First-principles data

H2_ads → 2 H_ads on Mo(321) (preadsorbed acac, 2.4 nm⁻²), 1.67 nm² cell, acac: acetylacetonate | harmonic transition-state theory on optB88-vdW//rev-vdW-DF2 (remark: the same calculation in rev-vdW-DF2 missed its lab check on clean surfaces' barriers) | log10(k_rev/s⁻¹) at 300 °C, per site at unit coverages: 3.7 | log10 of the unblocked reaction probability per gas-surface encounter at 300 °C (no blocking by the layer): 0.0
amorphous InGaZnO4 with a surface OH density of 6.9 nm⁻², band of the Si-O stretch of O bonded to Ga and Si (mixed with the Ga-O stretch of O bonded to Ga and Si; one mode per cell) at the reacting site before the step O-SiH2(NHtBu)* + H2O → O-SiH2(OH)* + tBuNH2 (earlier: SiH2(NHtBu)2 binds at O-H and loses NHtBu as tBuNH2), in-plane cell area of 1.2 nm² | r²SCAN+rVV10 (remark: one small patch, and a learned potential made the glass) | mean internuclear distance r of the bonds taking part in the stretch: 1.622 angstrom | Cartesian harmonic force constant k coupling the two atoms along their bond: 27.9 eV/Å² | fraction of the band's vibrational character from the assigned motion: 72 %
amorphous oxide of In and Ga in the atomic ratio 3:1, H atom (neighbours Ga at 1.68 Å (which has 4 O), In at 1.88 Å (4 O); nearest O at 2.43 and 2.44 Å) at an O vacancy with one H 3.4 Å away (charge 0; as H on metal; the missing O was bonded to 2 In and 1 Ga; the metals nearest to the vacant site are In at 2.0 Å, In at 2.1 Å, In at 3.4 Å, In at 3.5 Å and In at 3.7 Å) | r2SCAN (remark: not checked against measurements; a learned potential made the glass; this form is never the stable one in HSE06) | ¹H isotropic hyperfine parameter a: 12.1 MHz | smallest-magnitude principal value of the ¹H hyperfine tensor: 10.8 MHz | intermediate-magnitude principal value of the ¹H hyperfine tensor: 11.0 MHz | largest-magnitude eigenvalue of the ¹H hyperfine matrix: 14.6 MHz
otherwise H-covered diamond(111), reaction Cl* → Cl(g) (desorption of a radical) at a surface C atom, a neighbouring C bears H, 0.88 nm² cell | rev-vdW-DF2//r²SCAN+rVV10 (remark: not checked against measurements) | energy change on desorption: 3.85 eV
freestanding Hf0.5Zr0.5O2 membrane with (100) faces and 2 cation layers, derived from the antipolar orthorhombic Pbca polymorph, pristine surface, alternating planes of hafnium and zirconium, indexed using lattice parameters 10.0, 5.2 and 5.1 Å | one-shot HSE06 on r²SCAN+rVV10 orbitals and geometries (remark: not checked against measurements; it may have no barrier to the lower form; only metastable) | surface formation energy (mean of both faces): 1.68 J/m2 | relative energy with the bulk monoclinic (P21/c) phase set to zero: 1443.8 meV per cation
Ir (Fm-3m, #225), C_i-F_Ir defect pair (F off-center), supercell: 108 sites, separation: 2.44 Å, shared host neighbors: none, Ir neighbors: 5 for C, 3 for F | RPBE on rescaled r²SCAN geometries (remark: not checked against measurements; may include binding to the vacancy beside F; the interaction reaches far, so further shells and periodic images may matter) | binding energy E_b (positive values indicate an attractive interaction): 0.961 eV
bare Ge(100), with buckled dimers (p(2×2)), Cl atom (bonded to B; one of 2 alike) of intact adsorbed BCl3, coverage 0.78 per nm² | HSE06 ΔSCF on r²SCAN+rVV10 geometries (remark: its lab check passed, but had no case like this; partly dissociated, with a bond stretched by over 18%; at best metastable, as a reacted form is lower) | Cl 2p3/2 BE (vs. E_vac of the adsorbate-free surface, one-point calibration to experiment): 203.85 eV
the transition state in the aqueous oxidation of the Si-Si bond of SiH3-SiH3 (a cluster model of silicon) by H2O2, no further explicit waters, etchant at 1 mol/L, one-step oxidation; at this point: 2 Si-O bonds form, Si-Si breaks and O-O breaks | B3LYP-D4/C-PCM | Si(central)–Si(leaving) bond length: 2.370 angstrom | absolute value of the imaginary frequency: 175 1/cm | length of the forming Si–O bond: 2.112 angstrom | angle between the forming bond and the leaving-group bond: 78 degrees
LiNbO3-type LiO3Ta, Au interstitial defect (Au(i)), chemical potentials referenced to the elemental phases | HSE06 (remark: a lower state may be missing; the guest may have taken a host atom's site; not checked against measurements) | formation energy with the Fermi level at midgap: 3.72 eV | energetically most favorable charge state, Fermi level halfway between VBM and CBM: 1 e | E_form at the VBM (q = +4): -5.11 eV | E_form at the VBM (q = +3): -3.28 eV | E_form at the VBM (q = +1): 1.01 eV | E_form at the VBM (q = 0): 6.10 eV
gas-phase reaction MoH2Cp2 + Si(NH2)(OSiH3)3 → MoH(NHSi(OSiH3)3)Cp2 + H2, second reactant: a molecular model of an amino group on oxide; surface modeled: silicon oxynitride | r²SCAN-D4//ωB97X-D3(BJ) (remark: not checked against measurements) | ΔH of reaction at 298 K: 18.7 kJ/mol
zinc-blende GaAs (F-43m), Sn on As's site, charge 0, spin 1/2, about C1 symmetry, nucleus: Sn with 4 Ga at 2.54 to 2.65 Å, part of the defect and with the most spin | DD-PBE0 on HSE06 geometries (remark: probably depends on the cell's size; sensitive to the k-mesh) | local spin population from Voronoi analysis: 0.167 electrons
gaseous BFCl, name: chlorofluoroboron | binary-encounter-Bethe (BEB) theory on G0W0 levels//ωB97X-D3(BJ) (remark: not checked against measurements) | total cross section for ionization by electron impact at 70 eV: 5.94 Å² | total cross section for ionization by electron impact at 100 eV: 5.91 Å² | total cross section for ionization by electron impact at 200 eV: 4.84 Å² | total cross section for ionization by electron impact at 500 eV: 2.93 Å² | total cross section for ionization by electron impact at 1000 eV: 1.80 Å²
amorphous oxide of In and Zn in the atomic ratio 2:1, O atom (bonded to 2 In and 2 Zn at 1.95 to 2.24 Å), defect-free, melt-quenched sample 5 | r2SCAN (remark: such values missed their lab check; a learned potential made the glass) | ¹⁷O quadrupole coupling constant (C_Q): 2.62 MHz | asymmetry parameter η of the electric field gradient tensor: 0.64
bixbyite In2O3, Mo incorporated on the In sublattice (Mo(In)), charge +1, spin 1, on the In site with 6 O at a mean 2.19 Å, about C2 symmetry, nucleus: In with 6 O at 2.13 to 2.28 Å, 3.85 Å from the atom with the most spin, mean of 2 alike | PBEsol on HSE06 geometries | C_Q(¹¹⁵In): 182 MHz | local spin population from Voronoi analysis: 0.002 electrons
uncoated wurtzite-phase ZnO (10-10), ordered monolayer of the amine C12H27N (R-NH2 → RNH2*, R = dodecyl) | optB88-vdW on rev-vdW-DF2 geometries (remark: not checked against measurements; a small difference, which magnifies errors) | ΔE per added molecule (2.98 → 3.98 molecules/nm², ΔE < 0 favorable): -2.3 eV | ΔE per added molecule (3.98 → 4.47 molecules/nm², ΔE < 0 favorable): -2.1 eV
gas-phase ion-pair formation e⁻ + GeCl3(hfac) → GeCl2(hfac)⁺ + Cl⁻ + e⁻, hfac: hexafluoroacetylacetonato | r²SCAN-D4//ωB97X-D3(BJ) (remark: not checked against measurements) | thermodynamic threshold (T = 0 K): 6.70 eV
HfO2(-111) (monoclinic, fluorinated, 18.3 F/nm²), one impact of a neutral 25 eV Ne atom, target at 0 K, bombarded at normal incidence, line of incidence 1.14 Å from F (1.0 Å above the surface) and 1.30 Å from Hf (0.5 Å deep), depth zero at the highest host atom, negative on the vacuum side | r²SCAN molecular dynamics (remark: one trajectory, not a mean) | distance between the projectile and the closest atom at time 31.8 fs: 1.84 angstrom | distance between the projectile and the closest atom at time 65.4 fs: 1.87 angstrom | distance between the projectile and the closest atom at time 107.3 fs: 2.14 angstrom | distance between the projectile and the closest atom at time 149 fs: 2.03 angstrom | distance between the projectile and the closest atom at time 223.6 fs: 2.13 angstrom
N6Ta5 (P63/mcm, #193), carbon trapped by the tantalum vacancy, the lowest of the inequivalent Ta sites, C next to 1 N, host N/Ta displaced off the lattice sites | PBEsol on rescaled r²SCAN geometries (remark: not checked against measurements; the real crystal is probably full of vacancies, unlike this ideal one; a site further from the vacancy may bind it more) | vacancy trapping energy of interstitial carbon neglecting zero-point energy (positive when trapping is favorable): -0.35 eV | zero-point-corrected vacancy binding energy E_bind of interstitial C (ZPE from r2SCAN, positive when binding is favorable): -0.35 eV
amorphous In-Ga-Zn-O (In:Ga:Zn = 3:2:1), Zn atom (bonded to 4 O; 3.68 Å from the defect) at an O vacancy (charge +2; the missing O was bonded to 1 In, 1 Ga and 1 Zn; nearest metals In at 2.2 Å, Ga at 2.5 Å, Zn at 2.7 Å, Zn at 2.7 Å and In at 3.5 Å) | r2SCAN (remark: not checked against measurements; a learned potential made the glass; without the cell's charged background, about 0.2 eV higher per unit of positive charge; with the core hole its sign may differ) | initial-state Zn 1s core-level binding energy shift relative to the Zn average in the defect-free film: 0.19 eV | initial-state zinc 1s core-electron binding energy minus that of the same atom without the defect: 0.03 eV
tetragonal P42/nmc ZrO2 with Sn substituting 6.25% of the cations, Zr30Sn2O64 SQS supercell, one configuration, matched to the polar phase's (111) plane at -2% biaxial strain, own lowest-energy orientation | r²SCAN+rVV10 | calculated density: 6.175 g/cc | ω_eff of the polar phonons: 200 1/cm
β-Si3N4(0001) with 6.0 OH per nm² and 6.0 NH per nm², after exchanging 2.0 OH per nm² for Br, surface area of 1.50 nm² per cell | HSE06//r²SCAN+rVV10 (remark: the starting surface has a lower form) | vacuum level shift relative to the unmodified surface, referenced to the electrostatic potential deep in the slab: -0.12 eV
Hf-site Al near the a-HfO2/a-Al2O3 interface, 6-coordinated site (all O) in amorphous HfO2, 1.1 Å away from interface 2 | HSE06 (remark: one site in one model) | net spin moment, q = 0: 1 Bohr magnetons | shortest interatomic distance from the Al atom to a bonded neighbour, O, charge state 0: 1.869 angstrom | intrinsic atomic orbital (IAO) partial charge of Al in charge state 0: 1.19 e | largest Hirshfeld atomic magnetic moment, on O, in charge state 0: 0.68 Bohr magnetons
initially bare InP(110), after adsorbing 10.9 Cl per nm², 1.47 nm² cell | r²SCAN+rVV10 (remark: a rebuilt layer, which a real surface needn't reach) | mean Bader charge of lifted surface P bonded to 1 Cl from the added atoms, before modification: -0.82 e | mean q_Bader(P) after modification, lifted surface P bonded to 1 added Cl atoms: 0.57 e
reaction Al(N(CH3)2)3* → Al(N(CH3)2)2* + N(CH3)2* on Al-terminated θ-CuAl2(001) precovered with 2.2 Me-amd per nm², 1.83 nm² cell, Me-amd: N,N'-dimethylacetamidinate | r²SCAN+rVV10//rev-vdW-DF2 (remark: the same calculation in rev-vdW-DF2 missed its lab check on clean surfaces' barriers; the layer has a lower arrangement that the search missed; the layer rearranges into a higher form than its reference, and a lower one may exist; any barrier to entering the layer is left out) | E_TS − E(gas-phase reactant): -0.77 eV